An O atom (bonded to 2 Ga and 1 Zn at 1.86 to 1.89 Å) in amorphous oxide of Ga and Zn in the atomic ratio 1:2 (non-defective cell, melt-quench realization 6) was studied in LAK on r²SCAN geometries (remark: such values missed their lab check; a learned potential made the glass), where its C_Q (e²qQ/h) of ¹⁷O equals 4.10 MHz.
An O atom (bonded to 1 Ga and 2 Zn; 2.87 Å from the defect) at an O vacancy (charge +2; the missing O was bonded to 2 Ga and 1 Zn; nearest metals Ga at 2.1 Å, Zn at 2.6 Å, Zn at 3.0 Å, Ga at 3.3 Å and Zn at 3.4 Å) in amorphous oxide of Ga and Zn in the atomic ratio 1:5 was studied in r2SCAN meta-GGA (remark: such values missed their lab check; a learned potential made the glass), where its C_Q (e²qQ/h) of ¹⁷O equals 5.70 MHz and its asymmetry parameter of the nuclear quadrupole interaction equals 0.61.